Calculations on bis(ethylcyclopentadienyl)ruthenium adsorbed on a full inhibitor layer of isopropanol (bound by iPrOH → C3H7O* + ½ H2; 3.4 per nm²) on bare Cu(111) (1.48 nm² cell) with transition-state theory on optB88-vdW//r²SCAN+rVV10 (remark: not checked against measurements; with estimated vibrations) yield a log10 of the rate constant of molecular desorption in s⁻¹ (150 °C) of 10.2, a log10 of the rate constant of molecular desorption in s⁻¹ (250 °C) of 11.7 and a log10 of the rate constant of molecular desorption in s⁻¹ (350 °C) of 12.7.
Calculations on an inhibitor layer of pinacolborane (bound by HBpin → HBpin*) on bare TiN(100) slab (1.78 nm² periodic slab, molecular surface concentration 0.6 nm⁻²) with transition-state theory on optB88-vdW//r²SCAN+rVV10 (remark: r2SCAN+rVV10 missed its lab check on layers' densities and losses; its electronic state is in doubt) yield a log10 of the rate constant of molecular desorption in s⁻¹ (150 °C) of 0.7, a log10 of the rate constant of molecular desorption in s⁻¹ (250 °C) of 4.1, a log10 of the rate constant of molecular desorption in s⁻¹ (350 °C) of 6.4 and a log10 of the rate constant of molecular desorption in s⁻¹ (450 °C) of 8.0.
With transition-state theory on optB88-vdW//r²SCAN+rVV10, we obtain for HfI4 adsorbed on a full inhibitor layer of (dimethylamino)trimethylsilane (bound by SiMe3(NMe2) + H* → SiC3H9* + C2H7N; 2.5 per nm²), less one molecule per cell, on a-HfO2 slab with 6.7 surface OH per nm² (1.19 nm² supercell) (remark: not checked against measurements; it binds more strongly between the inhibitors; one patch of a glass that a learned potential made; with estimated vibrations) a log10 of the rate constant of molecular desorption in s⁻¹ (150 °C) of 3.0, a log10 of the rate constant of molecular desorption in s⁻¹ (250 °C) of 6.0 and a log10 of the rate constant of molecular desorption in s⁻¹ (350 °C) of 8.0.